DFT results

amorphous-phase InGaZnO4, Zn atom (bonded to 4 O; 3.49 Å from the defect) at an O vacancy holding two H (charge 0; as two H on metals; the missing O was bonded to 2 Ga and 1 Zn; nearest metals Ga at 1.9 Å, Zn at 2.1 Å, Ga at 2.5 Å, Ga at 3.1 Å and Zn at 3.4 Å)
functional: HSE06 on r2SCAN geometries
remark: such values missed their lab check; a learned potential made the glass
⁶⁷Zn quadrupole coupling constant (C_Q): 16.8 MHz

a-InGaZnO (In:Ga:Zn = 5:1:6), Zn atom (bonded to 4 O; 3.16 Å from the defect) at an O vacancy holding one H (charge -1; as H on metal; the missing O was bonded to 2 In and 2 Zn; nearest metals Zn at 2.0 Å, Zn at 2.1 Å, In at 2.1 Å, In at 2.3 Å and In at 3.7 Å)
functional: r2SCAN
remark: such values missed their lab check; a learned potential made the glass; metals trap two of the electrons, and in HSE06 such forms are almost never as stable as charge +1; includes a lasting rearrangement of the glass
⁶⁷Zn quadrupole coupling constant (C_Q): 13.3 MHz
asymmetry parameter of the nuclear quadrupole interaction: 0.52

amorphous In-Ga-Zn oxide (In:Ga:Zn = 1:3:6), Zn atom (bonded to 5 O; 3.50 Å from the defect) at an O vacancy holding one H (charge -1; as H on metal; the missing O was bonded to 1 Ga and 2 Zn; nearest metals Ga at 1.5 Å, Zn at 1.7 Å, Zn at 1.8 Å, Zn at 2.7 Å and Ga at 3.3 Å)
functional: LAK on r2SCAN geometries
remark: such values missed their lab check; a learned potential made the glass; metals trap two of the electrons, and in HSE06 such forms are almost never as stable as charge +1; the sign means little, as η is near 1
⁶⁷Zn quadrupole coupling constant (C_Q): 13.6 MHz

a-InGaZnO (In:Ga:Zn = 4:2:3), Zn atom (bonded to 5 O at 1.90 to 2.46 Å), melt-quench model no. 5, without defects
functional: r2SCAN with semicore states
remark: such values missed their lab check; a learned potential made the glass
⁶⁷Zn quadrupole coupling constant (C_Q): -25.2 MHz

a-InGaZnO (In:Ga:Zn = 1:1:2), Zn atom (bonded to 5 O; 2.64 Å from the defect) at interstitial H (charge +1; as a hydroxyl; nearest metals Zn at 2.4 Å, Zn at 2.6 Å, Zn at 2.9 Å, In at 2.9 Å and In at 3.4 Å)
functional: HSE06 on r2SCAN geometries
remark: such values missed their lab check; a learned potential made the glass
⁶⁷Zn quadrupole coupling constant (C_Q): 21.3 MHz

amorphous In-Zn oxide (In:Zn = 1:5), Zn atom (bonded to 4 O at 1.95 to 2.07 Å), defect-free, quenched sample 1
functional: HSE06 on r2SCAN geometries
remark: such values missed their lab check; a learned potential made the glass
⁶⁷Zn quadrupole coupling constant (C_Q): 25.8 MHz

amorphous In-Zn oxide (In:Zn = 1:3), Zn atom (bonded to 4 O; 3.57 Å from the defect) at an O vacancy (charge +2; the missing O was bonded to 4 Zn; nearest metals Zn at 2.4 Å, Zn at 2.5 Å, Zn at 2.6 Å, Zn at 2.6 Å and Zn at 3.3 Å)
functional: HSE06 on r2SCAN geometries
remark: such values missed their lab check; a learned potential made the glass; includes a lasting rearrangement of the glass; the sign means little, as η is near 1
⁶⁷Zn quadrupole coupling constant (C_Q): 21.0 MHz

a-InGaZnO (In:Ga:Zn = 3:1:2), Zn atom (bonded to 4 O at 1.91 to 2.15 Å), melt-quench model no. 2, without defects
functional: LAK on r2SCAN geometries
remark: such values missed their lab check; a learned potential made the glass
⁶⁷Zn quadrupole coupling constant (C_Q): 27.8 MHz

amorphous In-Ga-Zn oxide (In:Ga:Zn = 1:1:4), Zn atom (bonded to 4 O; 3.90 Å from the defect) at an O vacancy (charge 0; the missing O was bonded to 1 In, 1 Ga and 1 Zn; nearest metals Ga at 1.4 Å, Zn at 1.5 Å, In at 2.8 Å, Ga at 3.3 Å and Zn at 3.5 Å)
functional: r2SCAN
remark: such values missed their lab check; a learned potential made the glass
⁶⁷Zn quadrupole coupling constant (C_Q): -15.5 MHz
asymmetry parameter of the nuclear quadrupole interaction: 0.83

a-InGaZnO (In:Ga:Zn = 1:3:2), Zn atom (bonded to 3 O; to 5 O without the defect; 2.42 Å from the defect) at interstitial H (charge -1; as H on metal; nearest metals Ga at 1.6 Å, Ga at 2.4 Å, Zn at 2.4 Å, Ga at 2.8 Å and Zn at 2.9 Å)
functional: r2SCAN
remark: such values missed their lab check; a learned potential made the glass; usually not the lowest form at this charge; includes a lasting rearrangement of the glass; the sign means little, as η is near 1
⁶⁷Zn quadrupole coupling constant (C_Q): 44.2 MHz
asymmetry parameter of the nuclear quadrupole interaction: 0.92